Q: What does DFT (r2SCAN) give for TaNbO₅ (space group No. 5)?
A: The density is 6.99 g/cm³, the energy above competing phases is 3 meV/atom and the cohesive energy is 7.07 eV/atom.